{"compound": "NiCoSe3", "space_group": "Cmc21", "method": "DFT-LDA", "remark": "doubtful: it includes the strain energy of another functional's geometry", "formation energy [eV/atom]": -0.23}
{"compound": "W₂GePt₃", "space_group": "Cm", "method": "TPSS", "remark": "doubtful: it includes the strain energy of another functional's geometry", "formation energy [eV/atom]": -0.11}
{"compound": "CeP₅", "space_group": "P2₁/m", "method": "PET-OMat-S (machine-learned potential)", "formation energy [eV/atom]": -0.54}
{"compound": "W₆CoMn₂Ni₃", "space_group": "P4mm", "method": "PET-OMat-S (machine-learned potential)", "formation energy [eV/atom]": 0.11}
{"compound": "FeCoPBr", "space_group": "Pmm2", "method": "r²SCAN+rVV10", "formation energy [eV/atom]": 0.08}
{"compound": "SrAg₃", "space_group": "P6₃/mmc", "method": "r²SCAN+SOC", "formation energy [eV/atom]": -0.20}
{"compound": "MgCd3S3Se", "space_group": "Fmmm", "method": "WC", "remark": "doubtful: it includes the strain energy of another functional's geometry", "formation energy [eV/atom]": -0.80}
{"compound": "Pb2ZnTe3", "space_group": "Immm", "method": "SevenNet-0 (machine-learned potential)", "formation energy [eV/atom]": -0.35}